Mg$_{2}$Cu$_{3}$Bi (R$\bar{3}$m) by MACE-MPA-0 (machine-learned potential) → elastic constant C44 14.00 GPa, Poisson's ratio (Hill average) 0.338, longitudinal speed of sound in a polycrystal 3.515 km/s, transverse speed of sound in a polycrystal 1.738 km/s, elastic Debye temperature 218.4 K
CdSc$_{2}$O (R3m) by HSE03 → calculated band gap 0.00 eV